Simulation summary

gas-phase reaction PtBr4 → PtBr3 + Br
functional: CCSD(T)//PBE0-D3(BJ)
remark: not checked against measurements; a ground state's spin is unsure; the program warned about an electronic state
bond dissociation enthalpy (BDE) at 298 K: 135.4 kJ mol⁻¹